Calculations on a (001)-oriented surface of V2NbTa2C5 (space group Immm) (film 7.7 angstroms in thickness) with revPBE (remark: doubtful: it includes the strain energy of another functional's geometry) yield a γ_surf of 3.36 J m-2.
In the lab, SiC (hexagonal, P63mc) shows a mean surface energy of 3 J/m². With DFT-PBEsol, we obtain for a (10-10)-oriented surface of carborundum (space group P63/mmc) (film 4.9 angstroms in thickness) a γ_surf of 2.92 J m-2.
Calculations on a (11-20)-oriented surface of Ge2SiC (space group R3m) (film 3.5 angstroms in thickness) with DFT-PBE (remark: doubtful: it includes the strain energy of another functional's geometry) yield a γ_surf of 0.64 J m-2.
As measured, Ni (Fm-3m) has a mean surface energy of 2.28 J/m² (solid-vapor surface). With EAM (force field), we obtain for a (10-10)-oriented surface of hcp nickel (film 10.6 angstroms in thickness) a γ_surf of 1.75 J m-2.
Calculations on the (11-20) surface of In3GaN4 (space group R3m) (8.6 Å film) with PET-MAD-S 1.6+D3(BJ) (machine-learned potential) yield a γ_surf of 1.62 J m-2.
Calculations on a (110)-oriented surface of RuRhAl2 (space group P4/mmm) (film 10.5 angstroms in thickness) with DFT-PBEsol yield a γ_surf of 2.45 J m-2.
Calculations on the (001) surface of TiRuGe (space group P4/nmm) (6.1 Å film) with DFT-PBEsol yield a γ_surf of 1.06 J m-2.
With rev-vdW-DF2, we obtain for a (100)-oriented surface of niobium monophosphide (space group I41md) (film 6.7 angstroms in thickness) (remark: doubtful: it includes the strain energy of another functional's geometry) a γ_surf of 2.87 J m-2.
Calculations on a (010)-oriented surface of InGa2P2As (space group Imm2) (film 4.0 angstroms in thickness) with DFT-PBEsol yield a γ_surf of 0.59 J m-2.
Calculations on the (10-10) surface of NaInO2 (space group R-3m) (4.7 Å film) with DFT-PBE yield a γ_surf of 1.46 J m-2.
Calculations on a (100)-oriented surface of strontium diiodide (space group Pnma) (film 12.6 angstroms in thickness) with DFT-PBE yield a γ_surf of 0.07 J m-2.
Calculations on the (110) surface of β-HgS (space group F-43m) (16.6 Å film) with SevenNet-0 (machine-learned potential) yield a γ_surf of 0.13 J m-2.
In the lab, CdO (Fm-3m) shows a mean surface energy of 0.5 J/m² (rough surface enthalpy from heat of dissolution of powder, heat of solution calorimetry). With DFT (LDA), we obtain for a (110)-oriented surface of rock salt cadmium(II) oxide (film 6.8 angstroms in thickness) a γ_surf of 1.76 J m-2.
Calculations on a (001)-oriented surface of YSc2N3 (space group Immm) (film 4.9 angstroms in thickness) with DFT-r2SCAN yield a γ_surf of 3.50 J m-2.
With PET-MAD-S 1.6 (machine-learned potential), we obtain for a (100)-oriented surface of tetratantalum hafnium pentacarbide (space group C2/m) (film 13.7 angstroms in thickness) a γ_surf of 3.74 J m-2.
With DFT-PBEsol, we obtain for the (11-20) surface of alpha-MoB2 (space group P6/mmm) (7.5 Å film) a γ_surf of 2.61 J m-2.
As measured, ZrO2 (tetragonal, P42/nmc) has a mean surface energy of 0.9 J/m² (powder, nanostructure, surface enthalpy, nanocrystalline, area from XRD crystallite size, oxide melt solution calorimetry). Calculations on a (100)-oriented surface of t-zirconium oxide (film 3.6 angstroms in thickness) with DFT-r2SCAN yield a γ_surf of 1.04 J m-2.
Calculations on the (100) surface of TiTaCo2Si2 (space group Pmn21) (3.6 Å film) with MACE-MPA-0 (machine-learned potential) yield a γ_surf of 2.44 J m-2.
With DFT-PBEsol, we obtain for a (10-10)-oriented surface of δ-AuSn (space group P63/mmc) (film 7.5 angstroms in thickness) a γ_surf of 0.72 J m-2.
Calculations on a (100)-oriented surface of tetragonal lithium indate (film 6.5 angstroms in thickness) with MACE-MPA-0 (machine-learned potential) yield a γ_surf of 0.72 J m-2.
Calculations on a (11-20)-oriented surface of ordered Sn0.25Si0.75C (space group P3m1) (film 4.8 angstroms in thickness) with PET-MAD-S 1.6 (machine-learned potential) yield a γ_surf of 2.30 J m-2.
Calculations on the (010) surface of Sc3Al2N5 (space group Immm) (6.6 Å film) with DFT (LDA) (remark: doubtful: it includes the strain energy of another functional's geometry) yield a γ_surf of 1.44 J m-2.
Calculations on a (100)-oriented surface of Ga3PAs2 (space group Imm2) (film 5.9 angstroms in thickness) with DFT-PBEsol yield a γ_surf of 0.80 J m-2.
With MEAM (force field), we obtain for a (100)-oriented surface of NiFe (space group C2/m) (film 16.2 angstroms in thickness) a γ_surf of 1.94 J m-2.
Calculations on a (001)-oriented surface of γ-lithium iron dioxide (space group I41/amd) (film 8.4 angstroms in thickness) with PET-OMat-S (machine-learned potential) (remark: not the ground state) yield a γ_surf of 0.85 J m-2.
Calculations on a (100)-oriented surface of ThCu2Si2 (space group P4/nmm) (film 4.1 angstroms in thickness) with MACE-MPA-0 (machine-learned potential) yield a γ_surf of 1.27 J m-2.
Calculations on a (110)-oriented surface of CoNi2Al3 (space group P4/mmm) (film 4.0 angstroms in thickness) with DFT-PBEsol yield a γ_surf of 2.10 J m-2.
With DFT-PBE, we obtain for a (001)-oriented surface of chromium difluoride (space group P21/c) (film 9.4 angstroms in thickness) a γ_surf of 0.89 J m-2.
Calculations on the (010) surface of Hf4CN (space group Cmmm) (7.5 Å film) with DFT-PBEsol yield a γ_surf of 2.36 J m-2.
Calculations on a (110)-oriented surface of YSc4N5 (space group C2/m) (film 9.1 angstroms in thickness) with DFT-PBE (remark: doubtful: it includes the strain energy of another functional's geometry) yield a γ_surf of 2.39 J m-2.
Calculations on a (11-20)-oriented surface of ordered Cs0.5Na0.5Cl (space group R-3m) (film 11.1 angstroms in thickness) with SCAN (remark: doubtful: it includes the strain energy of another functional's geometry) yield a γ_surf of 0.21 J m-2.
Calculations on a (11-20)-oriented surface of BFO (space group R3c) (film 5.5 angstroms in thickness) with PET-OMat-S (machine-learned potential) (remark: not the ground state) yield a γ_surf of 0.69 J m-2.